First-principles data

As₃B₂GaInSb (Cm) | HSEsol | atomic volume: 19.7 A^3/atom
MgHg4SeTe4 (R3m) | r²SCAN | enthalpy of formation: -0.39 eV/atom